Q: What does rev-vdW-DF2 give for SiClCH3* on W(110) (remark: some starts fell apart, so it may be short-lived)?
A: The minimum adsorbate–surface Si–W distance is 2.48 angstrom, the longest intra-adsorbate C-H bond length is 1.14 angstrom, the internal C-Si bond length of the adsorbate is 1.91 angstrom and the internal Si-Cl bond length of the adsorbate is 2.12 angstrom.

Q: What does vdW-DF2 give for SiH4 on the clean W-terminated WC(0001) surface (coverage 1.14 per nm², intact) (remark: at best metastable, as a reacted form is lower in r2SCAN+rVV10)?
A: The shortest Si-W bond length between adsorbate and surface is 2.60 angstrom.